When the etch step (*O)3Si(OH) + HF(g) + H2O(g) → (*O)2SiF(OH) + *OH + H2O(g) (HF breaking the Si-O back bond, with H2O as the proton's relay) on a-SiO2 (1.4 free OH nm⁻²) (Si site with initial Si-O bond lengths of 1.62, 1.63, 1.65 and 1.66 Å, cleavage of the 1.66 Å bond, 1.45 nm² surface cell) is calculated with HSE06-D3(BJ)//r²SCAN+rVV10 (remark: r2SCAN+rVV10 missed its lab check on barriers; one patch of a glass that a learned potential made; one site of one small amorphous model; other bonds change too; the surface is metastable, as it has a lower form), the max(E_later − E_earlier) over all pairs of states on the reaction pathway, desorption included is 0.64 eV.
We ran rev-vdW-DF2 on diffusion of subsurface F toward the Mo(110) surface (the most weakly bound atom of an adsorbed layer of 5.3 F atoms/nm² (3 per cell), with the others left on the surface, from its most stable site 2.15 to 4.3 Å deep to that on the surface) (remark: not checked against measurements; the saddle leads to a state with another adatom moved) and found that its energy barrier for the entire pathway, neglecting zero-point vibrational energy is 0.71 eV, its zero-point energy correction to the barrier is -0.02 eV and its rate prefactor ν at 300 °C is 6.5e+12 s⁻¹.
When the etch step *WBr + *Br → WBr2(g) (the W is an adatom, and takes Br from the terrace) on W(110) with 0.9 Br per nm² on its terrace (1.13 nm² cell) is calculated with RPBE//r²SCAN+rVV10 (remark: not checked against measurements; a higher saddle may lie on the way; the open-shell product is less sure), the largest cumulative energy rise from any state to a later one on the reaction and desorption pathway is 5.66 eV.
We ran BEEF-vdW on rescaled rev-vdW-DF2 geometries on H diffusion into the Cu(111) surface (θ_H = 9.9 nm⁻² (5 atoms/cell), least-bound atom, IS: lowest subsurface minimum at depth ≤ 2.15 Å, FS: lowest minimum at depth 2.15–4.3 Å, rest of the adlayer still adsorbed) (remark: not checked against measurements) and found that its energy barrier for the entire pathway, neglecting zero-point vibrational energy is 0.29 eV.
We ran r²SCAN+rVV10 on the etch step *AgBr + *Br → AgBr2(g) (the Ag is an adatom, and takes Br from the terrace) on Ag(111) with 3.5 Br per nm² on its terrace (1.15 nm² cell) (remark: not checked against measurements; another form of the site takes a further ligand with no barrier; the open-shell product is less sure) and found that its largest cumulative energy rise from any state to a later one on the reaction and desorption pathway is 3.67 eV.
We ran RPBE on rescaled rev-vdW-DF2 geometries on H diffusion into the Al/Sc-terminated Al3Sc(111) surface (hydrogen coverage 1.1 nm⁻², from the most favorable site on the surface to the most favorable one at most 2.15 Å beneath it) (remark: not checked against measurements) and found that its energy barrier for the entire pathway, neglecting zero-point vibrational energy is 0.68 eV.
When diffusion of subsurface H toward the Ir(100) surface (hydrogen at 1.7 atoms per nm², moving from its lowest energy minimum at depths of 2.15 to 4.3 Å to its lowest at depths up to 2.15 Å) is calculated with rev-vdW-DF2 (remark: the real surface reconstructs, unlike this one), the energy barrier for the entire pathway, neglecting zero-point vibrational energy is 0.43 eV, the zero-point energy correction to the barrier is 0.13 eV and the rate prefactor ν at 300 °C is 3.1e+12 s⁻¹.
When N diffusion into the Rh(111) surface (nitrogen coverage 1.8 nm⁻², from the most favorable site on the surface to the most favorable one at most 2.15 Å beneath it) is calculated with rev-vdW-DF2, the energy barrier for the entire pathway, neglecting zero-point vibrational energy is 1.46 eV, the zero-point energy correction to the barrier is 0 eV and the rate prefactor ν at 300 °C is 6e+12 s⁻¹.